First-principles data

Crystal	Space group	Method	Result
Eu₂O₂(CN₂)	P3̄m1, trigonal	r2SCAN	states at the Fermi level per eV per atom of its element (Eu 5d) 0.015; states at the Fermi level per eV per atom of its element (Eu 4f) 0.63; states at the Fermi level per eV per atom of its element (C 2p) 0.001; states at the Fermi level per eV per atom of its element (O 2p) 0.066; states at the Fermi level per eV per atom of its element (N 2p) 0.11
Pd₈AgTe₂	C2/m, monoclinic	r2SCAN	reflectance (450 nm) 57 %; reflectance (550 nm) 59 %; reflectance (633 nm) 62 %; reflectance (650 nm) 62 %
Tl₃BaMn₂F₉	P3̄m1, trigonal	r²SCAN+U	mean Bader basin volume (Tl) 29.6 Å³; mean Bader basin volume (Ba) 25.7 Å³; mean Bader basin volume (Mn) 9.7 Å³; mean Bader basin volume (F) 15.3 Å³
BiAsO₃	P2₁/m, monoclinic	r²SCAN+rVV10	bulk modulus 35 GPa
Sr₂PtO₃	Immm, orthorhombic	r2SCAN	mean Bader basin volume (Sr) 16.3 Å³; mean Bader basin volume (Pt) 18.1 Å³; mean Bader basin volume (O) 13.6 Å³
NbAuB	Cmcm, orthorhombic	r2SCAN	plasma frequency 4.86 eV; rms Fermi velocity 6.12 ×10⁵ m/s; resistivity times mean free path 14.1 ×10⁻¹⁶ Ω m²; lowest plasma frequency 3.50 eV; highest plasma frequency 5.82 eV; resistivity times mean free path along best axis 10.4 ×10⁻¹⁶ Ω m²
Ce₂Cu₂O₂TeSe	P4mm, tetragonal	HSE06	calculated least direct gap 2.23 eV
Pd₇P₂Te	I4/mmm, tetragonal	r2SCAN	plasma frequency 4.31 eV; rms Fermi velocity 4.55 ×10⁵ m/s; resistivity times mean free path 13.6 ×10⁻¹⁶ Ω m²; lowest plasma frequency 2.29 eV; highest plasma frequency 5.02 eV; resistivity times mean free path along best axis 10.2 ×10⁻¹⁶ Ω m²
parapierrotite (TlSb₅S₈)	-	r2SCAN	r2SCAN gap without the coupling 1.77 eV
C15H15ClN2O3	P-1	r²SCAN+rVV10	field gradient Vzz (Cl) 34.6 ×10²¹ V/m²; field gradient's asymmetry (Cl) 0.18; quadrupole coupling size (Cl) 68.3 MHz; highest NQR line (Cl) 34.3 MHz
Zn₂ICl₃	Pmm2, orthorhombic	r²SCAN+rVV10	mean Bader charge (Zn) 1.09 e; mean Bader charge (I) -0.38 e; mean Bader charge (Cl) -0.60 e
PdPt14Ge	Cmmm	r2SCAN	mean Bader charge (Pd) 0.10 e; mean Bader charge (Pt) -0.06 e; mean Bader charge (Ge) 0.75 e